Calculated properties

We ran r2SCAN on the Σ29 (423)[11-2] symmetric tilt grain boundary in fcc Au and found that its nearest-neighbour Au–Au spacing (minimum) is 2.72 Å.